{"formula": "otherwise H-saturated Si(001)(2×1)", "case": "reaction Si2H6(g) → Si2H5* + H* (dissociative adsorption; Si2H5 goes to the Ge atom and H to the Si atom) at the two atoms of one dimer (bare Si and bare Ge), slab model with a 2.36 nm² lateral cell", "xc": "r²SCAN+rVV10", "Si–Ge distance for the bond formed in the reaction, in the product [Å]": 2.39, "H–Si distance for the bond formed in the reaction, in the product [Å]": 1.49}